Q: What does r²SCAN give for Nb₅Te [#65]?
A: The enthalpy of formation is -0.10 eV/atom.

Q: What does r²SCAN give for Ruddlesden–Popper Sr₃Rh₂O₇?
A: The enthalpy of formation is -2.07 eV/atom.

Q: What does r²SCAN+rVV10 give for Hf₃Ge₂ [#127]?
A: The enthalpy of formation is -0.79 eV/atom.

Task: estimate the HSE06 result for Sr3SiO [Pnma].
Answer: enthalpy of formation -1.36 eV/atom

Q: What does r²SCAN+rVV10 give for Cu₂BeSiS₄ [#82]?
A: The enthalpy of formation is -0.74 eV/atom.

Task: estimate the optB86b-vdW result for ScSF [#59].
Answer: enthalpy of formation -2.86 eV/atom

Task: estimate the r²SCAN result for SrLaMgTaO₆ [#4].
Answer: enthalpy of formation -3.42 eV/atom

Q: What does r²SCAN+rVV10 give for Tl₂BaO₂ [#166]?
A: The enthalpy of formation is -1.55 eV/atom.

Q: What does PBE0 give for Al₂MoO₆ [#136]?
A: The enthalpy of formation is -2.53 eV/atom.

Task: estimate the r²SCAN result for HfZr₂O [#52].
Answer: enthalpy of formation -1.48 eV/atom

Task: estimate the r²SCAN result for CaIr₄Zn₈ [#139].
Answer: enthalpy of formation -0.36 eV/atom

Task: estimate the r²SCAN result for ErSF [#129].
Answer: enthalpy of formation -3.35 eV/atom